Computed values

Formula & Symmetry & Functional & Result \\
\hline
V$_{2}$OF$_{4}$ & C2/c, no. 15 & r2SCAN+U & rate of change of the band gap with pressure 3.1 meV/GPa; theoretical bandgap volume deformation potential α$_{V}$ -0.25 eV; theoretical volume deformation potential of the minimum direct band gap -0.28 eV; logarithmic volume derivative of the magnetic moment 0.17; inverse volume compressibility 80.7 GPa \\
double perovskite LiLa$_{2}$IrO$_{6}$ & - & r2SCAN meta-GGA & rate of change of the band gap with pressure -14.2 meV/GPa; theoretical bandgap volume deformation potential α$_{V}$ 1.44 eV; theoretical volume deformation potential of the minimum direct band gap 0.79 eV; logarithmic volume derivative of the magnetic moment 0.23; inverse volume compressibility 102 GPa \\
Zn2NiSeO6 & C2/c & r2SCAN+U & rate of change of the band gap with pressure 27.1 meV/GPa; theoretical bandgap volume deformation potential α$_{V}$ -4.42 eV; theoretical volume deformation potential of the minimum direct band gap -3.81 eV; logarithmic volume derivative of the magnetic moment -0.01; inverse volume compressibility 164 GPa \\
Gd2Si2O7 & Pnma & r2SCAN meta-GGA & rate of change of the band gap with pressure 46.5 meV/GPa; theoretical bandgap volume deformation potential α$_{V}$ -5.33 eV; theoretical volume deformation potential of the minimum direct band gap -5.34 eV; logarithmic volume derivative of the magnetic moment 0.01; inverse volume compressibility 115 GPa \\
Ba$_{2}$SiTe$_{2}$S$_{2}$ & P2$_{1}$/m, no. 11 & r2SCAN+rVV10 & rate of change of the band gap with pressure -107 meV/GPa; theoretical bandgap volume deformation potential α$_{V}$ 3.45 eV; inverse volume compressibility 32.3 GPa \\
silver zinc indium telluride (AgZnInTe$_{3}$) & Cm, no. 8 & r2SCAN+rVV10 & rate of change of the band gap with pressure 63.8 meV/GPa; theoretical bandgap volume deformation potential α$_{V}$ -2.97 eV; theoretical volume deformation potential of the minimum direct band gap -2.97 eV; inverse volume compressibility 46.6 GPa \\
gallium aluminum telluride (GaAl$_{2}$Te$_{3}$) & C2/m, no. 12 & r2SCAN+rVV10 & rate of change of the band gap with pressure -148 meV/GPa; theoretical bandgap volume deformation potential α$_{V}$ 2.77 eV; theoretical volume deformation potential of the minimum direct band gap 1.79 eV; inverse volume compressibility 18.7 GPa \\
La3BiSe6 & Cmc21 & r2SCAN+rVV10 & rate of change of the band gap with pressure -57.6 meV/GPa; theoretical bandgap volume deformation potential α$_{V}$ 2.83 eV; theoretical volume deformation potential of the minimum direct band gap 1.63 eV; inverse volume compressibility 49.2 GPa \\